Simulation summary

crystal	system	method	remark	Arrhenius activation energy of molecular desorption at 250 °C [eV]	log10 of the pre-exponential factor for molecular desorption in s⁻¹ at 250 °C	base-10 logarithm of the rate constant for desorption of the intact molecule in s⁻¹ at 150 °C	base-10 logarithm of the rate constant for desorption of the intact molecule in s⁻¹ at 250 °C	base-10 logarithm of the rate constant for desorption of the intact molecule in s⁻¹ at 350 °C	base-10 logarithm of the rate constant for desorption of the intact molecule in s⁻¹ at 450 °C
amorphous HfO2 with 6.7 OH per 100 Å² of surface	H2O adsorbed on a full inhibitor layer of ethanethiol (bound by EtSH + OH* → C2H5S* + H2O; 3.3 per nm²), 1.19 nm² cell	transition-state theory on r2SCAN+rVV10	this method missed its lab check on layers' densities and losses; one patch of a glass that a learned potential made; the reference surface relaxed to a lower form	0.62	16.0	8.6	10.0	11.0	11.6